DFT results

formula & symmetry & method & bulk modulus K [GPa] \\
\hline
monoclinic ordered BeHg0.5Zn0.5Se2 & No. 8 & PBEsol & 65 \\